Calculated properties

[G0W0@ωB97X-D3(BJ)//ωB97X-D3(BJ)] gaseous HfCl4(PH3), name: tetrachloro(phosphine)hafnium (remark: not checked against measurements): binding energy of occupied level 1, counted from the highest, with levels of like energy grouped = 10.8 eV, binding energy of occupied level 2, counted from the highest, with levels of like energy grouped = 11.4 eV, binding energy of occupied level 3, counted from the highest, with levels of like energy grouped = 11.8 eV, binding energy of occupied level 4, counted from the highest, with levels of like energy grouped = 12.4 eV, binding energy of occupied level 5, counted from the highest, with levels of like energy grouped = 12.6 eV, binding energy of occupied level 6, counted from the highest, with levels of like energy grouped = 12.7 eV